First-principles data

CaAl$_2$O$_4$ (space group P2$_1$/m), compare: structure / LDA against the same structure / E − E$_{ref}$ (LDA, ref: lower-energy structure in the trial report) 15 meV atom⁻¹